DFT results

CsKPb₂F₆ (P4/mmm, No. 123); DFT-PBE; density 5.02 g/cm³; energy above competing phases 44 meV/atom; cohesive energy 3.91 eV/atom
Hf₄TaCuAu₄ (P4/n, No. 85); DFT-PBE; density 15.45 g/cm³; cohesive energy 5.35 eV/atom; states at Fermi level 0.45 per eV per atom
Na₂CdO₂ (Pna2₁, No. 33); DFT-r2SCAN; density 4.46 g/cm³; cohesive energy 3.11 eV/atom
CaAuCd (P-62m); DFT-r2SCAN; density 8.19 g/cm³; cohesive energy 2.86 eV/atom; states at Fermi level 0.54 per eV per atom